formula	case	functional	EA [eV]
Na2O3Ti	(001) slab, about 8 Å thick, with Li for the outermost Na	MGGAC	2.55